{"formula": "interstitial H in amorphous In-Ge oxide (In:Ge = 5:1)", "case": "mean over sites", "xc": "DD-PBE0", "remark": "a learned potential made the glass; leaves out levels buried in the valence band, so may be too shallow", "filled Kohn-Sham defect level of H relative to the conduction band minimum (CBM) in the -1 charge state [eV]": -2.51}
{"formula": "otherwise clean In0.5Ga0.5As(110)", "case": "reaction H* + H* → H2(g) (recombinative desorption) at two bonded surface atoms (Ga-H and As-H), 1.46 nm² cell", "xc": "r2SCAN+rVV10", "remark": "this method missed its lab check on barriers; a higher saddle may lie on the way; one random arrangement of the alloy", "ΔE‡ [eV]": 1.31, "Ea,rev (from adsorbed products) [eV]": 1.31}
{"formula": "the reaction SiI3OCH3* → SiI2OCH3* + I* on Si-terminated NbSi2(10-12) precovered with 11.7 O per nm²", "case": "1.53 nm² cell", "xc": "harmonic transition-state theory on r2SCAN+rVV10//rev-vdW-DF2", "remark": "the same calculation in rev-vdW-DF2 missed its lab check on clean surfaces' barriers; the layer has a lower arrangement that the search missed; the surface itself rearranges; the layer rearranges into a higher form than its reference, and a lower one may exist; may include a further rebuilding of the surface; any barrier to entering the layer is left out", "decadic logarithm of the reactive sticking coefficient at 300 °C in the absence of blocking by the layer": -6.1}
{"formula": "HfZrO4", "sg": "Pc", "case": "Mg on Hf's site next to Sr on Hf's site, polar orthorhombic phase, Hf and Zr in alternate (001) planes, charge -1, spin 1/2, about C1 symmetry, nucleus: O with 1 O at 1.33 Å, 1 Mg at 2.04 Å, 1 Sr at 2.42 Å and 1 Zr at 2.50 Å, 1.33 Å from the atom with the most spin", "xc": "r2SCAN on HSE06 geometries", "remark": "this charge is never the stable one; the sign means little, as η is near 1", "eQV_zz/h at the ¹⁷O nucleus [MHz]": -14.9}
{"formula": "coherent epitaxial film of Al0.25Ga0.75N on the (0001) surface of GaN", "case": "N vacancy (charge +1; 1.6 Å into the Al0.25Ga0.75N from the interface at the N face (000-1) of GaN; nearest its centre are Ga at 2.0 Å, Ga at 2.0 Å and Ga at 2.0 Å) in a stack", "xc": "PBEsol on HSE06 geometries", "remark": "atoms' shifts narrowly missed their lab check; one small model of the interface; the alloy is an ordered stand-in", "initial-state contribution to the defect-induced N 1s binding-energy shift of an atom 3.3 Å from the defect's center [eV]": 0.44}
{"formula": "bixbyite indium oxide", "sg": "Ia-3", "case": "complex of a nitrogen atom occupying an oxygen lattice site and a nitrogen atom occupying an oxygen lattice site, charge +2, spin 1, about C2 symmetry, nucleus: O with 4 In at 2.10 to 2.28 Å, 3.25 Å from the atom with the most spin, mean of 2 alike", "xc": "HSE06", "smallest-magnitude principal value of the ¹⁷O hyperfine tensor [MHz]": -3.20, "intermediate-magnitude principal value of the ¹⁷O hyperfine tensor [MHz]": -3.29, "principal component of A(¹⁷O) with the largest absolute value [MHz]": -7.01, "A_iso^core(¹⁷O) [MHz]": 0.85}
{"formula": "ordered Mg0.75Cd0.25Te", "sg": "P-43m", "case": "rhodium atom occupying a magnesium lattice site, chemically ordered alloy", "xc": "r2SCAN+rVV10", "shortest Rh–Te bond length, q = +2 [angstrom]": 2.57, "magnitude of the Rh displacement from its lattice site for defect charge +2 [angstrom]": 0.11, "shortest Rh–Te bond length, q = 0 [angstrom]": 2.68, "magnitude of the Rh displacement from its lattice site for defect charge 0 [angstrom]": 0.00, "shortest Rh–Te bond length, q = -1 [angstrom]": 2.67, "magnitude of the Rh displacement from its lattice site for defect charge -1 [angstrom]": 0.28}
{"formula": "rhombohedral Bi2Te3", "sg": "R-3m", "case": "Ba on Bi's site", "xc": "DD-RSH-CAM", "remark": "this method missed its lab check", "max. stable charge state q [e]": 0.00, "lowest value of q among the stable charge states [e]": -1}
{"formula": "glassy Ga2O3", "case": "O atom (bonded to 3 Ga; 3.54 Å from the defect) at an O vacancy (charge 0; the missing O was bonded to 3 Ga; nearest metals Ga at 1.6 Å, Ga at 1.7 Å, Ga at 1.8 Å, Ga at 3.2 Å and Ga at 3.4 Å)", "xc": "r2SCAN", "remark": "not checked against measurements; a learned potential made the glass; with the core hole its sign may differ", "initial-state O 1s core-level shift (CLS) from the mean O binding energy in the defect-free film [eV]": 0.20, "ΔEB(O 1s, initial state) with respect to the same site in the defect-free cell [eV]": -0.21}
{"formula": "aqueous reaction Hf(OSiH3)2(OH)-OSiH3 + HCl (Hf–O cleavage, Hf silicate cluster model)", "case": "pathway with the new ligand coordinating to the metal first, 3 additional explicit waters, preformed etchant complex at 1 mol/L", "xc": "PBE0-D3(BJ)/SMD//B3LYP-D4", "remark": "this method missed its lab check; includes the metal's uptake of water; the metal may hold too few waters; forms with a further bridge, which can be much lower, were left out", "ΔG(separated reactants → reactant complex) at 25 °C [kJ/mol]": -69.9, "G(TS1) − G(separated reactants) for Hf–Cl formation at 25 °C [kJ/mol]": -18.5, "G_rel of the 1st intermediate (intact bond, new metal-bound group other than H2O, T = 25 °C, referenced to separated reactants) [kJ/mol]": -66.8, "ΔG(TS2, 2 H transfers) vs. separated reactants at 25 °C [kJ/mol]": -28.6, "G_rel of intermediate 2 after coordination of a new non-water ligand to the metal and before bond cleavage (25 °C, reference: separated reactants) [kJ/mol]": -31.1, "Gibbs free energy change from the isolated reactants to transition state 3 (hafnium–oxygen bond scission) at 25 °C [kJ/mol]": 4.5}
{"formula": "amorphous In-Ga-Zn oxide (In:Ga:Zn = 5:1:3)", "case": "O atom (neighbours Zn at 1.99 Å (which has 3 O), In at 2.13 Å (5 O), In at 2.25 Å (6 O), In at 2.41 Å (5 O); 2.51 Å from the defect) at an O vacancy (charge 0; the missing O was bonded to 2 In and 2 Zn; nearest metals Zn at 1.6 Å, Zn at 1.7 Å, In at 2.0 Å, In at 2.3 Å and Ga at 3.3 Å)", "xc": "LAK on r2SCAN geometries", "remark": "such values missed their lab check; a learned potential made the glass; the structure isn't a minimum in HSE06", "¹⁷O quadrupole coupling constant (C_Q) [MHz]": 5.13, "quadrupole asymmetry parameter η": 0.28}
{"formula": "reaction Mo(CH2CHCH2)Cp(CO)2* + H* → Mo(CH2CHCH2)(CO)2* + CpH* on Mo(111)", "xc": "rev-vdW-DF2", "remark": "this method missed its lab check; the path may rise further; the barrier may be far too high, as the path may not begin at the reactant's lowest pose; only an estimate, as no saddle converged", "reaction barrier referenced to the separately adsorbed reactants [eV]": 1.74}